DFT results

crystal, symmetry, method, wavelength (dip in reflectance) [nm], reflectance (dip in reflectance) [%]
YScInGa, F-43m, DFT (r2SCAN), 450, 57
Zr6AgAu, "Pm-3, no. 200", DFT (r2SCAN), 450, 58
LaAsS, "I4/mmm, no. 139", DFT (r2SCAN), 400, 20
Ti3MoC4, R-3m, DFT (r2SCAN), 620, 43
Y2Cu2Al, "P4/mbm, no. 127", DFT (r2SCAN), 560, 49
BiPtSe, "P2_13, no. 198", DFT (r2SCAN), 480, 46
TiFeCuGa, "F-43m, no. 216", DFT (r2SCAN), 620, 44
ZrPdCuAl, P63mc, DFT (r2SCAN), 750, 34
Sc4Ru3Ge, R-3m, DFT (r2SCAN), 560, 42
Zr6RhAl2, "P-62m, no. 189", DFT (r2SCAN), 520, 52
MgZn2-type KAu2, -, DFT (r2SCAN), 600, 29
Gd2TcGa6, "Fm-3m, no. 225", DFT (r2SCAN), 450, 43
La4TeSeS2, "P2/m, no. 10", r2SCAN+rVV10, 480, 15
UNi4Sn, "F-43m, no. 216", DFT (r2SCAN), 670, 51
Ag3Zn4, "I4/mmm, no. 139", DFT (r2SCAN), 420, 68
Ti5GaSb2, I4/mcm, DFT (r2SCAN), 480, 41
SrRhSn5, "P4/mmm, no. 123", DFT (r2SCAN), 400, 56
WRhP2, P63/mmc, DFT (r2SCAN), 560, 46
ZrTa3C4, "Pm-3m, no. 221", DFT (r2SCAN), 460, 26
Cu3GeSe3S, "Cm, no. 8", DFT (r2SCAN), 500, 21
TaNi3Se4, "P-43m, no. 215", DFT (r2SCAN), 660, 18
hcp rhenium, -, DFT (r2SCAN), 410, 52
Mg4IrCu2, "R-3m, no. 166", DFT (r2SCAN), 670, 55
Y2RuIrZn, "Imm2, no. 44", DFT (r2SCAN), 490, 44